Calculated properties

Within HSE06@PBE, the (010) surface of In3GaP4 [Cm] (8.1 Å film) is found to have an electron affinity of 3.54 eV.